Cu (copper) [No. 225], brittle cleavage on a (100) plane containing an interstitial fluorine layer, Γ_F = 3.92 nm⁻² (1 per 4 primitive 2D cells), cell charge q = 0, cleaved between atomic planes spaced by 1.79 Å by r²SCAN (remark: not checked against measurements) -> segregation energy per F atom from the bulk to the relaxed fracture surface (negative for an embrittler) -3.42 eV, relative shift of the relaxed separation work from the pure-crystal value -61.7 %, relaxed work of separation W_sep (both surfaces combined) 1.334 J/m²
TaN (tantalum nitride) [No. 187], (10-10) cleavage with F replacing N atoms at the fracture plane, WC-type, 1/4 F per primitive surface cell (2.95 per nm²), neutral, cleavage plane between layers spaced 1.70 Å, one side N-terminated, the other Ta-terminated by PBEsol on rescaled r2SCAN geometries (remark: not checked against measurements; may be of another magnetic state; the clean faces are a reconstruction, which may need heat to form) -> segregation energy per F atom from the bulk to the relaxed fracture surface (negative for an embrittler) -4.60 eV, relative shift of the relaxed separation work from the pure-crystal value -52.3 %, relaxed work of separation W_sep (both surfaces combined) 2.00 J/m²